Calculated properties

| compound | case | method | minimum Zr–O bond length [Å] | largest bonded Zr–O distance [Å] | bond length between surface Zr and adsorbate F [Å] |
|---|---|---|---|---|---|
| ZrO2(-111) (monoclinic, hydroxylated, bridging OH at 4.5 nm⁻²) | surface Zr atom (bonded to 7 O, and to F of the adsorbate; 1.2 Å below the adsorbate-free surface's top heavy atom) beside intact adsorbed hexafluorobutadiene, areal coverage of 0.75 per square nanometer | r2SCAN+rVV10 | 2.05 | 2.63 | 2.39 |